formula, case, theory, remark, ZPL position for hole capture by a center of charge +1 [eV]
romarchite (tin(II) oxide), interstitial titanium atom (Tiᵢ), DD-RSH-CAM, an unsure finite-size correction; a lower state may be missing; this method missed its lab check on levels, 0.39